[hybrid DFT (HSE06)] SrCa2PdAl3Ge2 (space group Amm2): aggregate compressional wave velocity VP = 5.441 km s⁻¹, polycrystalline shear wave velocity = 3.316 km s⁻¹, θD from the mean sound velocity = 393.1 K
[MACE-MPA-0 (machine-learned potential)] AgAuCaSr (space group F-43m, cubic): aggregate compressional wave velocity VP = 2.782 km s⁻¹, polycrystalline shear wave velocity = 1.441 km s⁻¹, θD from the mean sound velocity = 159.4 K
[PET-OMAD-S (machine-learned potential)] AuCaLaZn (space group F-43m, cubic): aggregate compressional wave velocity VP = 3.483 km s⁻¹, polycrystalline shear wave velocity = 1.855 km s⁻¹, θD from the mean sound velocity = 212.7 K
[DFT (PBEsol)] Ba4SnPbBi5 (space group Pm): aggregate compressional wave velocity VP = 2.677 km s⁻¹, polycrystalline shear wave velocity = 1.422 km s⁻¹, θD from the mean sound velocity = 142.1 K
[DFT (PBEsol)] VW3Rh8 (space group C2/m) (remark: doubtful: it relaxed to a cell whose proportions differ from the given one's by over 8%): aggregate compressional wave velocity VP = 5.747 km s⁻¹, polycrystalline shear wave velocity = 3.097 km s⁻¹, θD from the mean sound velocity = 427.0 K
[DFT (r2SCAN)] full-Heusler Ru2SiTi: aggregate compressional wave velocity VP = 7.297 km s⁻¹, polycrystalline shear wave velocity = 4.133 km s⁻¹, θD from the mean sound velocity = 578.5 K
[MACE-MPA-0 (machine-learned potential)] CoGaMnNb (space group F-43m, cubic): aggregate compressional wave velocity VP = 5.789 km s⁻¹, polycrystalline shear wave velocity = 3.117 km s⁻¹, θD from the mean sound velocity = 435.2 K
[DFT (PBEsol)] Co4FeGe (space group C2/m, monoclinic): aggregate compressional wave velocity VP = 5.944 km s⁻¹, polycrystalline shear wave velocity = 2.976 km s⁻¹, θD from the mean sound velocity = 448.7 K
[PET-MAD-S 1.6 (machine-learned potential)] cubic barium fluoride: aggregate compressional wave velocity VP = 4.488 km s⁻¹, polycrystalline shear wave velocity = 2.404 km s⁻¹, θD from the mean sound velocity = 295.6 K; vs measured: longitudinal speed of sound = 4.342 km/s (fluorite, 298 K, Hill average, pulse superposition), transverse speed of sound = 2.284 km/s (fluorite, 298 K, Hill average, pulse superposition), Debye temperature = 282 K (cubic)
[PET-MAD-S 1.6 (machine-learned potential)] dimagnesium carbide (space group Fm-3m, cubic): aggregate compressional wave velocity VP = 8.712 km s⁻¹, polycrystalline shear wave velocity = 5.436 km s⁻¹, θD from the mean sound velocity = 750.5 K
[MACE-MPA-0 (machine-learned potential)] Pd3Al (space group Pm-3m): aggregate compressional wave velocity VP = 4.825 km s⁻¹, polycrystalline shear wave velocity = 2.415 km s⁻¹, θD from the mean sound velocity = 326.7 K
[DFT (PBEsol)] Co6LiZnGa4 (space group I4/mmm): aggregate compressional wave velocity VP = 5.872 km s⁻¹, polycrystalline shear wave velocity = 3.271 km s⁻¹, θD from the mean sound velocity = 484.1 K
[DFT (r2SCAN)] Fe2Co3PtNi2 (space group Cmmm): aggregate compressional wave velocity VP = 5.454 km s⁻¹, polycrystalline shear wave velocity = 2.818 km s⁻¹, θD from the mean sound velocity = 414.1 K
[DFT (PBEsol)] Np4As3P (space group Im-3m): aggregate compressional wave velocity VP = 3.495 km s⁻¹, polycrystalline shear wave velocity = 1.577 km s⁻¹, θD from the mean sound velocity = 195.9 K
[DFT (PBEsol)] Ag3HgNb6 (space group Amm2, orthorhombic): aggregate compressional wave velocity VP = 4.848 km s⁻¹, polycrystalline shear wave velocity = 2.434 km s⁻¹, θD from the mean sound velocity = 313.1 K
[MACE-MPA-0 (machine-learned potential)] cubic zinc peroxide: aggregate compressional wave velocity VP = 6.270 km s⁻¹, polycrystalline shear wave velocity = 3.109 km s⁻¹, θD from the mean sound velocity = 477.9 K
[GFN1-xTB (tight binding)] Al3As2BP2 (space group Cm, monoclinic): aggregate compressional wave velocity VP = 6.425 km s⁻¹, polycrystalline shear wave velocity = 3.520 km s⁻¹, θD from the mean sound velocity = 437.1 K
[DFT (PBEsol)] GaY9Zn2 (space group Cmmm, orthorhombic): aggregate compressional wave velocity VP = 4.067 km s⁻¹, polycrystalline shear wave velocity = 2.321 km s⁻¹, θD from the mean sound velocity = 257.2 K
[PET-OMat-S (machine-learned potential)] Cs2I6Mn (space group Fm-3m, cubic): aggregate compressional wave velocity VP = 1.492 km s⁻¹, polycrystalline shear wave velocity = 0.810 km s⁻¹, θD from the mean sound velocity = 75.80 K
[DFT (PBEsol)] AsP2Sc4Se (space group P4/mmm, tetragonal): aggregate compressional wave velocity VP = 6.550 km s⁻¹, polycrystalline shear wave velocity = 3.868 km s⁻¹, θD from the mean sound velocity = 479.5 K
[PET-OMat-S (machine-learned potential)] In2AlGa5B2P10 (space group Cm): aggregate compressional wave velocity VP = 5.945 km s⁻¹, polycrystalline shear wave velocity = 3.376 km s⁻¹, θD from the mean sound velocity = 411.6 K
[MACE-MPA-0 (machine-learned potential)] FeGaMnMo (space group F-43m, cubic): aggregate compressional wave velocity VP = 5.876 km s⁻¹, polycrystalline shear wave velocity = 3.014 km s⁻¹, θD from the mean sound velocity = 426.8 K
[DFT (PBEsol)] Ag2In3SnZr2 (space group Fmmm, orthorhombic): aggregate compressional wave velocity VP = 4.384 km s⁻¹, polycrystalline shear wave velocity = 2.401 km s⁻¹, θD from the mean sound velocity = 292.6 K
[MACE-MPA-0 (machine-learned potential)] CoCuInSc (space group F-43m, cubic): aggregate compressional wave velocity VP = 4.685 km s⁻¹, polycrystalline shear wave velocity = 2.379 km s⁻¹, θD from the mean sound velocity = 316.7 K